HSE12 run on Sr₂YCu₃O₆, (101)-oriented film, ≈11-Å-thick layer, indices in the ordered crystal's lattice basis (remark: doubtful: this k-mesh is coarse for a metal) finished: workfunction = 3.82 eV